Calculations on orthorhombic NaAgSnI4 (Imma) with r²SCAN+rVV10 yield an energy above the hull (EAH) of 26 meV atom⁻¹, a cohesive energy of 2.64 eV per atom, a density of 4.80 g/cm^3 and a ΔEf with SOC of -0.678 eV per atom.